Computed values

Al(CH3) adsorbed on Al/Ni-terminated NiAl(110) precovered with 6.4 CH per nm², 0.94 nm² cell
functional: r²SCAN+rVV10//rev-vdW-DF2
remark: the same calculation in rev-vdW-DF2 missed its lab check on clean surfaces; the layer has a lower arrangement that the search missed
formation energy referenced to solid Al and gas-phase CH4 and H2: -0.58 eV
ΔE_ads relative to the clean surface (positive = weaker adsorption): -0.19 eV